Crystal & Space group & Functional & Lowest carrier injection barrier from CdTe calculated with the HSE06 hybrid functional [eV] & HSE06 valence band offset (hole barrier) from CdTe at the most stable surface [eV] & Conduction-band discontinuity with respect to CdTe (HSE06 hybrid functional, lowest-energy surface) [eV] \\
\hline
ZnSiAsP(110) surface & I2$_1$2$_1$2$_1$ & band alignment (HSE06, as a correction to r²SCAN+rVV10) & -0.10 & -0.10 & 0.32 \\
KAlMo$_2$O$_8$(0001) surface & P$\bar{3}$m1 & band alignment (HSE06, as a correction to r²SCAN+rVV10) & 1.72 & 1.72 & 2.11 \\